## orthorhombic La2Pd6GaSi (#59)
r²SCAN results
La 5d electron count per atom (filled states): 1.8
occupied La 5d band center relative to the Fermi level: -2.88 eV
La 4f electron count per atom (filled states): 0.2
occupied La 4f band center relative to the Fermi level: -2.39 eV
Pd 4d electron count per atom (filled states): 9.3
occupied Pd 4d band center relative to the Fermi level: -3.37 eV